Calculated properties

When the reaction O-H* + HfCl4 → O-HfCl3* + HCl at a full inhibitor layer of butanethiol (bound by BuSH + OH* → C4H9S* + H2O; 5.2 per nm²), less one molecule per cell, on amorphous InGaZnO4 surface with an OH density of 6.9 nm⁻² (surface cell area 1.16 nm², p = 10 Pa) is calculated with transition-state theory on optB88-vdW//r²SCAN+rVV10 (remark: not checked against measurements; from a constrained structure, not a true saddle; one patch of a glass that a learned potential made; the separated products may be too high; the slab has a lower form; the true top may be higher; with estimated vibrations), the log10 of the net rate per site in s⁻¹, ignoring competing reactions (150 °C) is 1.2, the log10 of the net rate per site in s⁻¹, ignoring competing reactions (250 °C) is 0.6 and the log10 of the net rate per site in s⁻¹, ignoring competing reactions (350 °C) is 0.2.

When an O atom (bonded to 2 In and 2 Zn; 3.19 Å from the defect) at an O vacancy holding one H (charge +1; as H on metal; the missing O was bonded to 1 In, 1 Ga and 2 Zn; nearest metals In at 2.0 Å, Zn at 2.3 Å, Zn at 2.4 Å, Ga at 2.7 Å and Zn at 3.5 Å) in a-InGaZnO (In:Ga:Zn = 1:1:2) is calculated with LAK on r²SCAN geometries (remark: such values missed their lab check; a learned potential made the glass; includes a lasting rearrangement of the glass), the quadrupole coupling C_Q of ¹⁷O is -2.79 MHz.

We ran BEEF-vdW on rev-vdW-DF2 geometries on an ordered monolayer of the sulfonic acid C4H10O3S (R-SO3H → RSO3* + H*, R = butyl, H* on a surface anion) on bare monoclinic HfO2(001) (remark: not checked against measurements; a small difference, which magnifies errors; at one density or more, includes a rearrangement of the surface) and found that its reaction energy per added molecule (on going from 2.53 to 3.79 per nm², negative if favourable) is -1.8 eV.

When a Hf_Al center in corundum (aluminum oxide) (charge 0, spin 1/2, about C3 symmetry, nucleus: Hf with 6 O at 2.02 to 2.17 Å, part of the defect and with the most spin) is calculated with DD-PBE0 on HSE06 geometries, the net spin on the atom (in its Voronoi cell) is 0.628 electrons.

When the V_N-H_i complex in beta-silicon nitride (space group P63/m) (charge -1, spin 1/2, on the N site with 3 Si at a mean 1.74 Å, about C1 symmetry, nucleus: N with 3 Si at 1.73 to 1.77 Å, 1.77 Å from the atom with the most spin) is calculated with HSE (remark: this charge is never the stable one), the principal ¹⁴N hyperfine value (smallest in size) is 33.4 MHz, the principal ¹⁴N hyperfine value (middle in size) is 33.8 MHz, the principal ¹⁴N hyperfine value (largest in size) is 41.2 MHz and the core-polarization part of the isotropic ¹⁴N hyperfine coupling is -1.66 MHz.

We ran r²SCAN+rVV10//rev-vdW-DF2 on the O-transfer step from adsorbed CF2O to the Co(0001) surface, CF2O* → CF2* + O* (remark: the same calculation in rev-vdW-DF2 missed its lab check) and found that its activation barrier from the adsorbed reactant is 0.53 eV and its energy of the transition state relative to the gas-phase reactant is -0.08 eV.

When a Ga atom (bonded to 4 O; 2.31 Å from the defect) at interstitial H (charge -1; as a hydroxyl; nearest metals Ga at 2.3 Å, Zn at 2.5 Å, Zn at 2.8 Å, Zn at 2.9 Å and Zn at 3.0 Å) in amorphous gallium zinc oxide with an atomic Ga:Zn ratio of 1:1 is calculated with LAK on r²SCAN geometries (remark: such values missed their lab check; a learned potential made the glass; metals trap two of the electrons, and in HSE06 such forms are almost never as stable as charge +1; includes a lasting rearrangement of the glass; the sign means little, as η is near 1), the quadrupole coupling C_Q of ⁷¹Ga is -12.3 MHz.

We ran r²SCAN on polar orthorhombic Hf0.5Zr0.5O2 (space group Pca2_1) with 6.25% of the cations replaced by Ga and 6.25% by Ta (zero stress, single Hf14Zr14Ga2Ta2O64 SQS cell, homogeneous polarization switching with polar and spacer layers interchanged) (remark: not checked against measurements; another path to the same state is lower) and found that its switching barrier is 39.6 meV per formula unit.

We ran HSE on a Sc_C center in cubic diamond (carbon) (most stable geometry for each charge state) (remark: the spin is unsure) and found that its transition level above the valence band top at a hydrostatic volume change of -1.5% (+1/0) is 0.794 eV, its transition level above the valence band top at a hydrostatic volume change of +1.5% (+1/0) is 0.773 eV, its transition level above the valence band top at -2% biaxial strain in the (001) plane in the most favourable orientation (+1/0) is 0.685 eV, its transition level above the valence band top at +2% biaxial strain in the (001) plane in the most favourable orientation (+1/0) is 0.518 eV, its transition level above the valence band top at -1% strain under uniaxial stress along [110] in the most favourable orientation (+1/0) is 0.738 eV and its transition level above the valence band top at +1% strain under uniaxial stress along [110] in the most favourable orientation (+1/0) is 0.723 eV.

When the step running along [01-1] that results from misorientation towards (111) on the (211) surface of molybdenum (space group Im-3m) (obtained from the unreconstructed stepped (433) surface with single-layer steps and 6.3 Å terraces) is calculated with GGA-PBEsol (remark: the same calculation in r2SCAN+rVV10 missed its lab check; depends on the convention for the terraces' area, here their perpendicular projection), the step formation energy per period is 307 meV and the step formation energy per length is 69.5 meV/Å.

When the reaction acac* + H2O* → Hacac* + OH* on Ir(111) (Hacac: acetylacetone (enol), acac: acetylacetonate) is calculated with optB88-vdW//rev-vdW-DF2 (remark: not checked against measurements), the reaction energy (each species adsorbed separately) is 0.35 eV.

We ran PBE0-D3(BJ)//ωB97X-D3(BJ) on the gas-phase dissociative electron attachment e⁻ + Ga(SiMe3)Cl2 → GaCl2 + SiMe3⁻ (remark: not checked against measurements) and found that its thermochemical threshold energy at 0 K is 2.34 eV.

When a C atom (bonded to 2 H, C and Zn, and to Ti of the surface; one of 2 alike) of intact adsorbed ZnEt2 on bare (001) surface of C54-TiSi2 (surface concentration Γ = 0.64 nm⁻²) is calculated with RPBE ΔSCF on r²SCAN+rVV10 geometries (remark: not checked against measurements; the thin slab distorts; the surface is metastable, as it has a lower form), the core-level C 1s binding-energy shift (relative to C bonded to 2 H, C and Zn in gaseous ZnEt2, after adding the adsorbate-free surface's work function) is -1.69 eV.

When gaseous SbOCl⁺ (doublet, cation of: chlorooxoantimony) is calculated with ωB97X-D3(BJ), the Sb-O distance is 1.910 Å, the Sb-Cl distance is 2.232 Å and the Cl-Sb-O angle is 93 degrees.

When the reaction AlEt3 → C6H14Al* + H* (by C-H scission; AlEt3 = triethylaluminium) on clean W(110) surface (cell footprint 1.13 nm²) is calculated with r²SCAN+rVV10 (remark: not checked against measurements), the reaction energy (from the separated reactants to the adsorbed products) is -3.30 eV.

We ran r²SCAN + T-matrix and Boltzmann transport on an I_C center in 3C-silicon carbide (defect charge +3, concentration 1e20 cm⁻³, carrier-phonon scattering not included) (remark: this method missed its lab check on dopants that give free carriers; may not be converged in the phonon mesh) and found that its lattice thermal conductivity at 300 K (with only the defect's mass change) is 190 W/(m K).